Computed values

Formula & Space group & System & Method & Average in-plane stress (σ$_{xx}$ + σ$_{yy}$)/2 (tensile > 0) [GPa] \\
\hline
yttrium tantalum niobium oxide (Y$_2$TaNbO$_8$) & #5 & (010)-plane biaxial strain: +2.25% & DFT-PBE & 6.614 \\
GeSi$_5$N$_8$ & #6 & +1.6% biaxial (001) strain at constant perpendicular cell length & DFT-PBEsol & 8.348 \\
lead zirconium titanium oxide (Pb$_2$ZrTiO$_6$) & #25 & (001)-plane biaxial strain: +3% & DFT-PBEsol & 2.926 \\
magnesium cadmium tungsten oxide (MgCdW$_2$O$_6$) & #31 & (010)-plane biaxial strain: -3.6% & DFT-PBEsol & -10.79 \\